Calculated properties

Task: estimate the r2SCAN result for near-interfacial V_O defect with one H atom added, a-Al₂O₃ on a-SiO₂ (depth in a-Al₂O₃ = 1.2 Å, relative to interface 1) (remark: one site in one model; not checked against measurements).
Answer: binding energy of H relative to interstitial H at 2.1 Å into the amorphous Al₂O₃, positive for bound, EF at the a-Al₂O₃ CBM 0.68 eV